Simulation summary

Task: estimate the r2SCAN+rVV10 result for the reaction O-H* + ZrI4 → O-ZrI3* + HI (first ligand exchange) on hydroxylated monoclinic HfO2(-111), with 2.3 terminal OH and 2.3 bridging OH per nm² (1.31 nm² cell) (remark: not checked against measurements; includes a rearrangement of the surface; other bonds change too; that state lies past the path's highest saddle).
Answer: adsorption energy before reaction (negative if bound) -2.85 eV

Q: What does HSE06-D3(BJ)//r2SCAN+rVV10 give for the reaction O-H* + Pt(acac)2 → O-Pt(acac)* + Hacac (first ligand exchange) on hydroxylated α-Al2O3(0001), with 15.3 bridging OH per nm² (1.37 nm² cell) (remark: not checked against measurements)?
A: The adsorption energy before reaction (negative if bound) is -1.70 eV, the reaction energy (from the separated reactants to the separated products) is 0.17 eV, the reaction energy (from the separated reactants to the adsorbed products, before desorption) is -0.05 eV and the desorption energy of the gaseous product is 0.22 eV.

Task: estimate the HSE06-D3(BJ)//r2SCAN+rVV10 result for the etch step (*Ge)2(*SiH)Ge• + COF2(g) → (*Ge)2(*SiH)GeF + COF(g) (the dangling bond taking F from COF2) on H/Si$_{0.5}$Ge$_{0.5}$(100)-(2×1) at a coverage of one H on each dimer atom (supercell cross-section 1.22 nm²) (remark: not checked against measurements; one random arrangement of the alloy).
Answer: adsorption energy before reaction (negative if bound) -0.21 eV, reaction energy (from the separated reactants to the separated products) 0.57 eV, reaction energy (from the separated reactants to the adsorbed products, before desorption) 0.32 eV and desorption energy of the gaseous product 0.25 eV

Task: estimate the r2SCAN+rVV10 result for the etch step (*N)2(*NH)SiF + H2O(g) → (*N)(*NH)SiF(OH) + *NH (H2O breaking the Si-N back bond (to *N)) on a-Si$_{3}$N$_{4}$ slab carrying 4.3 F and 4.3 NH per nm² of surface (attack on the 1.84 Å bond of the Si with pre-reaction bonds to F (1.59 Å) and N (1.69, 1.80, 1.84 Å), in a cell of 1.16 nm²) (remark: not checked against measurements; one patch of a glass that a learned potential made; one site of one small amorphous model; the surface is metastable, as it has a lower form).
Answer: adsorption energy before reaction (negative if bound) -0.64 eV

Task: estimate the r2SCAN+rVV10 result for the reaction Si(SiH3)4(g) + H* → Si(SiH3)3* + SiH4(g) (exchange with a surface group; the two bonds swap partners) at a surface Ge atom on H/Ge(001)-(2×1) (periodic surface cell, 2.56 nm²) (remark: not checked against measurements).
Answer: adsorption energy before reaction (negative if bound) -0.53 eV and reaction energy (from the separated reactants to the separated products) -0.70 eV

Task: estimate the RPBE//r2SCAN+rVV10 result for the reaction SiH4(g) → SiH3* + H* (dissociative adsorption; SiH3 goes to the As atom and H to the In atom) at two bonded surface atoms (bare In and bare As) on clean InAs(110) surface (periodic surface cell, 1.57 nm²) (remark: not checked against measurements).
Answer: adsorption energy before reaction (negative if bound) 0.15 eV, reaction energy (from the separated reactants to the product) 1.27 eV and reaction energy (from the separated reactants to the product, at the best site found) 0.17 eV

Q: What does RPBE//r2SCAN+rVV10 give for the reaction O-H* + SiHMe3 → O-SiMe3* + H2 (first ligand exchange) on α-cristobalite SiO2(101) with 4.9 single silanols per nm² (1.63 nm² cell) (remark: not checked against measurements)?
A: The adsorption energy before reaction (negative if bound) is 0.16 eV, the reaction energy (from the separated reactants to the separated products) is -0.66 eV, the reaction energy (from the separated reactants to the adsorbed products, before desorption) is -0.62 eV and the desorption energy of the gaseous product is -0.03 eV.

Task: estimate the HSE06-D3(BJ)//r2SCAN+rVV10 result for the ligand transfer O* + GeF4 → O-GeF3* + F*, which hands F to a top Mg atom (originally bonded to 5 O) on pristine MgO(100) surface (1.41 nm^2 surface supercell) (remark: not checked against measurements).
Answer: adsorption energy before reaction (negative if bound) -2.46 eV and reaction energy (from the separated reactants to the product) -0.31 eV